Simulation summary

β-NaFeO2-type ZnGeN₂(110) by r2SCAN => E_vac − E_VBM 5.08 eV
Mg2ZnSe2S [Cmc21], (110) surface by r2SCAN+rVV10 => E_vac − E_VBM 6.51 eV